First-principles data

| Crystal | Space group | Functional | Remark | Enthalpy of mixing ΔH_mix from the I4/mmm end members Cs3Ag2Cl2Br3 and Cs3Au2Cl2Br3 [meV atom⁻¹] |
|---|---|---|---|---|
| AuAgCs3Cl2Br3 | I4mm | optB88-vdW | doubtful: the cell and its end members may not have kept one structure | 1.081 |